First-principles data

According to PBEsol, a neutral C monovacancy (next to 3 Hf and 3 V) in Hf<sub>5</sub>VC<sub>2</sub>N<sub>4</sub> (P3m1) (48-atom cell) has a density of states within about 0.4 eV of the Fermi energy of 0.327 states/eV per atom, a spin polarisation of the electronic states near the Fermi level of 0.50 %, a net μ<sub>spin</sub> per cell of 0.235 μ_B and a maximum spin magnetic moment on a single atom of 0.333 μ_B.
According to HISS, MgGa<sub>12</sub> (Im-3) has a density of states within about 0.4 eV of the Fermi energy of 0.316 states/eV per atom.
At the PBEsol level, CuMoO4-III (P-1) (remark: not the ground state; doubtful: the moment doesn't fit the electron count, so bands are partly filled on this k-mesh) shows a density of states within about 0.4 eV of the Fermi energy of 0.229 states/eV per atom, a spin polarisation of the electronic states near the Fermi level of -15.22 % and a maximum spin magnetic moment on a single atom of 0.539 μ_B.
According to r²SCAN, Rb<sub>2</sub>WClI<sub>5</sub> (I4mm) has a density of states within about 0.4 eV of the Fermi energy of 0.790 states/eV per atom.
According to rVV10, a Sn substitutional on Ge (site 2 of 3) in Ge<sub>3</sub>Sb<sub>2</sub>SeTe<sub>5</sub> (P1) (1 in 9) (remark: doubtful) has a density of states within about 0.4 eV of the Fermi energy of 0.279 states/eV per atom.
At the HSE06 level, a neutral Nb monovacancy (site 3 of 4) in TiNb<sub>15</sub> (Pm-3m) (32-atom cell) shows a density of states within about 0.4 eV of the Fermi energy of 0.958 states/eV per atom.
According to r2SCAN+D3(BJ)-ATM, a neutral N monovacancy in Ti<sub>5</sub>Al<sub>2</sub>C<sub>2</sub>N (R-3m) (40-atom cell) has a density of states within about 0.4 eV of the Fermi energy of 0.434 states/eV per atom.
At the TM level, a Ga substitutional on Al in Zr<sub>2</sub>ZnAl (I4/mmm) (1 in 8) shows a density of states within about 0.4 eV of the Fermi energy of 0.734 states/eV per atom.
At the PBEsol level, Cd substituting for Ag in Pd6AgSb (P4/mmm) (1 in 4) shows a density of states within about 0.4 eV of the Fermi energy of 0.780 states/eV per atom.
According to LDA, a Sb substitutional on Sn in Cu<sub>7</sub>Sn (Fm-3m) (1 in 4) has a density of states within about 0.4 eV of the Fermi energy of 0.300 states/eV per atom.
At the optB88-vdW level, a Lu substitutional on Sc in ScAgZn<sub>2</sub> (Fm-3m) (1 in 8) shows a density of states within about 0.4 eV of the Fermi energy of 0.399 states/eV per atom.
At the LDA level, Ga substituting for Ge (site 4 of 6) in Ge3C4 (Cm) (1 in 18) shows a density of states within about 0.4 eV of the Fermi energy of 0.179 states/eV per atom.
At the r2SCAN+D3(BJ)-ATM level, a neutral Zr vacancy (site 1 of 2) in ZrCuGa (P-6m2) (36-atom cell) shows a density of states within about 0.4 eV of the Fermi energy of 0.522 states/eV per atom.
According to PBEsol, a neutral C vacancy (site 3 of 4) in ZrTa5C6 (P2/m) (24-atom cell) has a density of states within about 0.4 eV of the Fermi energy of 0.328 states/eV per atom.
According to TM, UPS (P4/nmm) has a density of states within about 0.4 eV of the Fermi energy of 1.227 states/eV per atom, a spin polarisation of the electronic states near the Fermi level of 69.54 % and a maximum spin magnetic moment on a single atom of 2.032 μ_B. Experimentally, it has an ordered moment of 1.6 μB (ZrSiS type, for U).
At the PBEsol level, an Al substitutional on Ni (site 2 of 3) in MnFe<sub>5</sub>PdNi<sub>3</sub> (P4mm) (6.67% Al) (remark: doubtful) shows a density of states within about 0.4 eV of the Fermi energy of 0.922 states/eV per atom, a spin polarisation of the electronic states near the Fermi level of -18.65 %, a net μ<sub>spin</sub> per cell of 60.91 μ_B and a maximum spin magnetic moment on a single atom of 2.710 μ_B.
According to r²SCAN, C substituting for B (9-fold site) in V2MoB4 (Immm) (1 in 20) has a density of states within about 0.4 eV of the Fermi energy of 0.400 states/eV per atom.
According to r²SCAN, Fe8Al3 (R-3m) has a density of states within about 0.4 eV of the Fermi energy of 0.613 states/eV per atom, a spin polarisation of the electronic states near the Fermi level of -40.47 % and a maximum spin magnetic moment on a single atom of 2.522 μ_B.
According to rVV10, a Ta substitutional on Sb (5-fold site) in Sb<sub>2</sub>AsS<sub>2</sub> (C2/m) (1 in 12) has a density of states within about 0.4 eV of the Fermi energy of 0.207 states/eV per atom.
According to PBEsol, a Cr substitutional on Nb in WC-type niobium(III) nitride (1 in 18) has a density of states within about 0.4 eV of the Fermi energy of 0.154 states/eV per atom.
At the HSE06 level, a neutral native Bi interstitial in Cu<sub>6</sub>BiO<sub>8</sub> (Fm-3m) (30-atom cell) shows a density of states within about 0.4 eV of the Fermi energy of 0.488 states/eV per atom.
At the r2SCAN+SOC level, a neutral Zn vacancy (9-fold site) in Ca3Au2Zn9 (C2/m) (28-atom cell) shows a density of states within about 0.4 eV of the Fermi energy of 0.392 states/eV per atom.
According to r²SCAN, a Ru substitutional on Nb in 1T-niobium(IV) sulfide (1 in 9) has a density of states within about 0.4 eV of the Fermi energy of 0.391 states/eV per atom.
At the PBEsol level, a Pd substitutional on Cu (site 3 of 3) in Y<sub>4</sub>CoCu<sub>3</sub> (Pmm2) (1 in 12) shows a density of states within about 0.4 eV of the Fermi energy of 0.817 states/eV per atom.
At the HSE06 level, Ti<sub>3</sub>Se<sub>5</sub> (P-1) shows a density of states within about 0.4 eV of the Fermi energy of 0.406 states/eV per atom.
At the N12-SX level, a neutral Ge monovacancy in Cu<sub>7</sub>Ge (Fm-3m) (32-atom cell) shows a density of states within about 0.4 eV of the Fermi energy of 0.217 states/eV per atom.
According to optB86b-vdW, Be substituting for Ge in Hf3Ge2 (P4/mbm) (1 in 12) has a density of states within about 0.4 eV of the Fermi energy of 0.695 states/eV per atom.
At the r2SCAN+SOC level, a neutral W monovacancy (site 2 of 2) in NbW<sub>2</sub>S<sub>3</sub>Se<sub>3</sub> (P3m1) (36-atom cell) (remark: doubtful: the cells may differ in a second way, such as a distortion that only some of them made, so their differences needn't come from the stated change) shows a density of states within about 0.4 eV of the Fermi energy of 0.434 states/eV per atom.
According to PBEsol, a neutral C monovacancy (site 3 of 4) in Hf<sub>5</sub>TiC<sub>6</sub> (P4/mmm) (48-atom cell) has a density of states within about 0.4 eV of the Fermi energy of 0.196 states/eV per atom.
According to HISS, Ir16SiO31 (R3) has a density of states within about 0.4 eV of the Fermi energy of 0.415 states/eV per atom.
According to rVV10, monoclinic HfTaS2Se2 (Cm) has a density of states within about 0.4 eV of the Fermi energy of 0.355 states/eV per atom.
According to r²SCAN, Zr<sub>2</sub>Pt<sub>2</sub>GaAl (P-6m2) has a density of states within about 0.4 eV of the Fermi energy of 0.636 states/eV per atom.